Simulation summary

Zn3Sb6Se2S [Cm] was studied in vdW-DF3-opt2 (remark: doubtful: it includes the strain energy of another functional's geometry), where its energy of mixing from ZnSb2Se and ZnSb2S in the R3m structure equals -1.117 meV/atom.